According to r²SCAN, Cl_i in GaAs (q = +1) (remark: rough, as an atom is too loosely held to be harmonic) has a bond-stretching force constant k between Cl and its nearest As neighbor of 9.0 eV/Å², a bond-stretching force constant k between Cl and its nearest Ga neighbor of 5.9 eV/Å², a radial Cl–As force constant k_r (2nd closest neighbouring As atom) of 2.6 eV/Å² and a bond-stretching force constant between chlorine and each of its 2nd to 3rd closest gallium atoms of 1.2 eV/Å².